First-principles data

[RPBE against the same mixture relaxed again] CuPtMg4 (space group I422), compare: mixture: E_RPBE(compound) − E_RPBE(competing-phase mixture) = 17 meV per atom
[r2SCAN] FeDy2Si2 (space group C2/m): ΔHf = -0.7 eV atom⁻¹
[r2SCAN] ErNiO3 (space group Pnma) (remark: 4f moments left out): largest site-resolved magnetic moment = 1.32 μ_B, μ0M = 0.23 T, lowest energy among non-FM spin configurations, referenced to FM = 12 meV per magnetic atom
[DD-r2SCANH with spin-orbit coupling] AlCuTeSe (space group I212121): minimum direct energy gap less the fundamental gap with the dielectric-dependent hybrid DD-r²SCANH = 0.00 eV